Computed values

crystal	symmetry	case	theory	result	measured
Cu2SeP	R-3m	-	PBE+D3	near-Fermi-level density of states (DOS, window half-width ≈ 0.2 eV) 0.525 states/eV per atom; average vF 7.237 10⁵ m/s	-
CrMnNiO4	Cmcm	-	PBE+U	lattice constant a 5.832 Å; lattice parameter b 8.904 Å; c-axis lattice parameter 6.455 Å	-
O5Sb2	P2_1/c	5 GPa	HSE06@PBE	calculated VBM–CBM gap 2.1 eV	O5Sb2 (phase not stated): band gap = 3.0 eV (anodic passive film on the metal)
S2Se2SnW	P-6m2	-	PBE+D3(BJ)	bulk resistivity × MFP, c direction 6539 10⁻¹⁶ Ω m²	-
ordered Zn0.5Cd0.5Te	P3m1	uniaxially strained by -2.25% along [11-20]	PET-OMat-S (machine-learned potential)	mean atomic volume 33 Å³ per atom	-
ordered Zn0.5Cd0.5Se0.25Te0.75	R3m	-	PBE	C13 25.54 GPa; C33 75.81 GPa; C44 15.24 GPa; Poisson's ratio νH in the Hill approximation 0.313; polycrystalline P-wave velocity 3.445 km s⁻¹; polycrystalline shear wave velocity 1.796 km s⁻¹	-
Sr3Cd	Fm-3m	-	PET-OMAD-S (machine-learned potential)	ΔHf 0.0 eV/atom	-
CuAu-I ordered In0.5Ga0.5As	-	under biaxial strain of +1.5% in the (001) plane	PBE	lattice constant a 4.282 Å; c-axis lattice parameter 5.896 Å; mass per unit volume 5.135 g cm⁻³; ⟨dNN⟩ 2.571 Å; shortest bond length from In to its first coordination sphere 2.661 Å; maximum first-shell In–neighbour separation r_max 2.661 Å	-
ordered Mg0.25Cd0.5Hg0.25Te	Cm	-	MACE-MPA-0+D3(BJ) (machine-learned potential)	lowest ω_opt(Γ) (< 0 if imaginary) 20.16 cm-1	-
ordered InP0.5As0.5	F-43m	-	r2SCAN	ΔHf -0.4 eV/atom	-
Cu3O8Sn5	P4mm	-	LDA	near-Fermi-level density of states (DOS, window half-width ≈ 0.4 eV) 0.361 states/eV per atom	-
ordered CsCuBr1.5Cl1.5	Fmm2	-	PET-OMAD-S (machine-learned potential)	lowest ω_opt(Γ) (< 0 if imaginary) 38.23 cm-1	-
Br5ClRb6	C2/m	(100) in-plane biaxial strain of +1%, no out-of-plane cell relaxation	MACE-MPA-0 (machine-learned potential)	total energy per atom referenced to zero strain 0.877 meV atom⁻¹; average in-plane normal stress (+ tensile, − compressive) 0.380 GPa	-
O2Zr	P4_2/nmc	under biaxial strain of -1% in the (110) plane	PBEsol	total energy per atom referenced to zero strain 3.312 meV atom⁻¹; average in-plane normal stress (+ tensile, − compressive) -4.436 GPa	-
ordered Ge0.2Si0.8	R3m	under biaxial strain of +2% in the (10-10) plane	RPBE	calculated VBM–CBM gap 0.4 eV	Ge0.2Si0.8 (alloy, amorphous): optical gap = 1.62 eV (film, hydrogenated (a-Si1-xGex:H), glow discharge)
CaO6PbSn2	P4/mmm	-	PBE	mean atomic volume 14 Å³ per atom	-